Simulation summary

formula & space group & case & theory & remark & result & experiment \\
\hline
LiVSiO$_4$ & Pnma & - & HSE06 & - & theoretical band gap 3.0 eV & - \\
SrHf$_8$C$_2$N$_8$ & Cmcm & - & r²SCAN & - & density 11.42 g/cm³; energy above competing phases 9 meV/atom; cohesive energy 7.34 eV/atom; states at Fermi level 0.12 per eV per atom & - \\
(011)-oriented TiGeSi surface & Fdd2 & - & r²SCAN & - & surface energy 1.7 J/m² & - \\
InPF6 & R-3 & - & r²SCAN & - & density 3.74 g/cm³; energy above competing phases 31 meV/atom; cohesive energy 4.01 eV/atom & - \\
GaTe & P-3m1 & - & r²SCAN & - & formation energy -0.4 eV per atom & GaTe (C2/m): formation enthalpy = -78.8 kJ/mol (298 K, calorimetry) \\
olivine-type Mg$_2$GeSe$_4$ & - & - & r²SCAN & - & density 4.33 g/cm³; energy above competing phases -14 meV/atom; cohesive energy 3.48 eV/atom & - \\
Sr$_2$BiFeSb$_2$O$_{12}$ & P312 & - & r²SCAN & - & density 5.61 g/cm³; energy above competing phases 34 meV/atom; cohesive energy 4.59 eV/atom & - \\
WMo$_2$C$_3$ & P6$_3$/mmc & - & r²SCAN & - & bulk modulus 351 GPa & - \\
Mo$_2$SeS$_3$ & Pnma & - & r²SCAN & - & formation energy -0.9 eV per atom & - \\
SrCaI4 & P212121 & (010) surface & r²SCAN+rVV10 & - & surface energy 0.3 J/m² & - \\
Ca8Y2Ni16GeSi3 & P21/c & - & r²SCAN & - & net magnetic moment 0.0 μB per atom & - \\
Mn$_3$Ge$_2$O$_{10}$ & C2/m & - & r²SCAN & the magnetic order is undecided & lead of parallel spins over the best other order -17.1 meV per magnetic atom & - \\
Y2Si3O9 & P63/mcm & - & derived from a search for surface states (r²SCAN) & may differ on a face or cut of like energy & share of the crystal's semilocal gap that the face keeps 88 % & - \\
Lu$_2$MgS$_4$ & Fd-3m & - & r²SCAN & - & formation energy -2.2 eV per atom & - \\
Pd4Pt4Bi & I4/mmm & (211) surface & r²SCAN & - & work function 4.8 eV & - \\
ScAgSi & F-43m & - & r²SCAN & - & formation energy -0.4 eV per atom & - \\
(110)-oriented Al$_2$CO surface & Pna2$_1$ & - & r²SCAN & - & ionization potential 3.7 eV & - \\
LaAl$_3$C$_3$ & P6$_3$/mmc & - & r²SCAN & - & formation energy -0.3 eV per atom & - \\
Sr$_5$Tl$_3$H & I4/mcm & face: (0 0 1) & r²SCAN, with faces that a learned potential relaxed and DFT didn't & - & formation energy of a 5 nm particle, from slabs that a learned potential relaxed and DFT didn't -0.304 eV per atom & - \\
K$_3$TiS$_3$ & Cmce & - & r²SCAN & - & bulk modulus 24 GPa & - \\
Cs$_2$AgVTe$_4$ & Fddd & - & r²SCAN+rVV10 & - & formation energy -0.7 eV per atom & - \\
(134)-oriented Sc$_4$Zr$_9$S$_{24}$ surface & Cm & - & r²SCAN+rVV10 & may be polar & surface energy 0.8 J/m² & - \\
Mn$_6$Ti$_8$O$_{25}$ & Pm-3m & - & r²SCAN+rVV10 & - & volume 13 Å³ per atom & - \\
(010)-oriented wurtzite-derived Zn$_3$MoN$_4$ surface & - & slab: large & the study of adsorption in HSE06 (starting from r²SCAN's structures) & - & adsorption energy of H by HSE06 0.09 eV & - \\
(01-12)-oriented Y$_2$Cu$_{15}$ surface & R-3m & - & r²SCAN & - & surface energy 1.5 J/m² & - \\
PmAl$_3$ & P6$_3$/mmc & - & r²SCAN & - & volume 21 Å³ per atom & - \\
Ba$_2$YO$_3$ & I4mm & - & r²SCAN+rVV10 & the magnetic order is undecided & net magnetic moment 0.2 μB per atom & - \\
ZrSiSe & P4/nmm & - & r²SCAN+rVV10 & - & density 5.94 g/cm³; energy above competing phases -110 meV/atom; cohesive energy 5.74 eV/atom; states at Fermi level 0.10 per eV per atom & density = 5.98 g/cm³ (tetragonal, X-ray density) \\
Tl$_2$Sr$_4$O$_7$ & Cmcm & - & r²SCAN & - & theoretical band gap 1.3 eV & - \\
YTi$_{31}$C$_{31}$H & P4mm & - & r²SCAN & - & net magnetic moment 0.0 μB per atom & - \\
Ge$_2$NbOF$_7$ & Pc & - & r²SCAN+rVV10 & - & density 3.53 g/cm³; energy above competing phases 76 meV/atom; cohesive energy 4.81 eV/atom & - \\
β-CsBiS$_2$ & - & - & DD-r²SCANH with spin-orbit coupling & - & excess of the least direct gap over the band gap by DD-r2SCANH 0.16 eV & - \\